formula	space group	system	theory	remark	threshold energy hν for an absorption coefficient of 1 per micron [eV]
MnVO3-II	-	-	r2SCAN+U with independent particles and r2SCAN+U's gap, where absorption reaches 1 per μm	-	0.52
NaHoF4	I41/a	gap: HSE06, wavelength: 589, thickness: 500	r2SCAN with independent particles and HSE06's gap, where absorption reaches 1 per μm	0.42 eV above the gap	9.76